Calculated properties

Compound & Symmetry & Method & Result \\
\hline
intermetallic LaPdIn & P$\bar{6}$2m & r2SCAN & mean linear expansion coefficient α at 1000 K 14.8 ×10⁻⁶ K⁻¹ \\
Mg2Mo3O8 & P63mc & r2SCAN+U & mean linear expansion coefficient α at 1000 K 7.9 ×10⁻⁶ K⁻¹; mean linear expansion coefficient α at 1300 K 8.0 ×10⁻⁶ K⁻¹ \\
rocksalt HfC & - & r2SCAN & mean linear expansion coefficient α at 1000 K 7.0 ×10⁻⁶ K⁻¹; mean linear expansion coefficient α at 1300 K 7.1 ×10⁻⁶ K⁻¹ \\
Sc$_5$Pd$_4$Si$_6$ (scandium palladium silicide) & Immm & r2SCAN & mean linear expansion coefficient α at 100 K 5.7 ×10⁻⁶ K⁻¹; mean linear expansion coefficient α at 200 K 9.1 ×10⁻⁶ K⁻¹; mean linear expansion coefficient α at 300 K 10.3 ×10⁻⁶ K⁻¹; mean linear expansion coefficient α at 400 K 10.8 ×10⁻⁶ K⁻¹; mean linear expansion coefficient α at 500 K 11.0 ×10⁻⁶ K⁻¹; mean linear expansion coefficient α at 700 K 11.2 ×10⁻⁶ K⁻¹ \\